First-principles data

Formula  Space group  Case  Functional  Result
tetragonal SnHf2Sb3  P-4m2  -  N12  bulk modulus K 102 GPa
monoclinic B3PAsSb  Cm  -  vdW-DF-cx  calculated lowest direct bandgap 1.126 eV
LaScNi2Sn2  P-3m1  at 3 GPa  HISS  lowest Γ-point phonon frequency excluding acoustic modes (imaginary reported as negative) 99.56 cm-1
CuPt-type In0.5Al0.5P  -  (0001)-plane biaxial strain: -2%  PET-OMat-S+D3(BJ) (machine-learned potential)  lowest Γ-point phonon frequency excluding acoustic modes (imaginary reported as negative) 62.48 cm-1; Tr(κ_L)/3 at room temperature 32.69 W/(m K); basal-plane (⊥ c) lattice thermal conductivity at room temperature 35.06 W/(m K); c-axis lattice thermal conductivity at room temperature 27.95 W/(m K); direction-averaged lattice contribution to the thermal conductivity at room temperature with every element isotopically pure 32.78 W/(m K)
orthorhombic WGe5C6  C222  -  HSE06  volume 12 Å³ per atom
monoclinic ZnPbSe2  Cm  -  LDA  calculated bandgap 0.5 eV
orthorhombic Sr3BaSbBr5  Imm2  -  PBEsol  average electron effective mass 0.38 m_e
HfMoTi2Si4  Pm  -  HSE06  volume 15 Å³ per atom